Task: estimate the PET-OMAD-S (machine-learned potential) result for Cs₂AgInBr₃Cl₃ (space group Cmmm).
Answer: GH 10.47 GPa, polycrystalline Young's modulus (Hill) 27.24 GPa, max. Γ phonon freq. (computed cell) 296.5 cm⁻¹, ΔE vs. Fmm2 order 41.82 meV per atom, Poisson's ratio νH in the Hill approximation 0.300 and longitudinal wave speed cL in a polycrystal 2.858 km s⁻¹